Computed values

RPBE//r2SCAN+rVV10 gives the removal of one surface atom as SiF(g) on F adsorbed on clean Si(100)-p(2×2) with tilted dimers, 6.8 atoms/nm² (surface area of 1.18 nm² per cell) (remark: not checked against measurements; an upper bound) a removal energy (at the easiest site found, with any ligands taken from the surface) of 5.13 eV.